First-principles data

compound & symmetry & method & states at the Fermi level per eV per atom of its element (Sr 4d) & states at the Fermi level per eV per atom of its element (Pd 4d) & states at the Fermi level per eV per atom of its element (Ga 4s) & states at the Fermi level per eV per atom of its element (Ga 4p) \\
\hline
SrPd2Ga2 & P4/nmm & r²SCAN & 0.44 & 0.25 & 0.072 & 0.57 \\